DFT results

- B5P3AsSb in #160, P-site Si (site 3 of 3), 1 in 12: GGA-PBEsol energy of substitution 1.06 eV